Task: estimate the HSE06 on r²SCAN geometries result for an H atom (neighbours Zn at 1.61 Å (which has 3 O), Zn at 1.67 Å (3 O); nearest O at 2.75 and 2.76 Å) at interstitial H (charge -1; as H on metal; nearest metals Zn at 1.6 Å, Zn at 1.7 Å, Ga at 3.3 Å, Zn at 3.4 Å and Zn at 3.5 Å) in non-crystalline Ga-Zn oxide of metal composition Ga:Zn = 1:5 (remark: such values missed their lab check, which had only other elements; a learned potential made the glass; usually not the lowest form at this charge; includes a lasting rearrangement of the glass).
Answer: ²H QCC (C_Q) 0.070 MHz and EFG asymmetry parameter η 0.51

Task: estimate the RPBE on r²SCAN geometries result for Ta on Si's site in NbSi2 [P6222] (remark: not checked against measurements).
Answer: solution energy of Ta relative to bulk Ta and bulk Si 1.93 eV

Task: estimate the r²SCAN+rVV10 result for an unsupported GaN(100) film (NaCl structure, Fm-3m, 8 cation layers) (2×2 in-plane cell, uptake of 3 H₂O per face per 36 Å²) (remark: not checked against measurements; it may have no barrier to the lower form; sensitive to the arrangement of H; only metastable).
Answer: abs(E_vac(top face) − E_vac(bottom face)) 0.01 eV and change in ionization potential relative to the bare film (from the bulk VBM, averaged over both surfaces) -0.07 eV

Q: What does r²SCAN give for an O atom (bonded to 1 In, 2 Ga and 1 Zn; 2.70 Å from the defect) at an O vacancy (charge 0; the missing O was bonded to 1 In and 2 Ga; nearest metals Ga at 1.6 Å, Ga at 1.8 Å, In at 2.5 Å, Ga at 3.0 Å and Zn at 3.2 Å) in a-In–Ga–Zn–O with cation ratio In:Ga:Zn = 1:3:2 (remark: such values missed their lab check; a learned potential made the glass)?
A: The ¹⁷O NMR quadrupolar coupling parameter C_Q is -2.82 MHz and the EFG asymmetry parameter η is 0.56.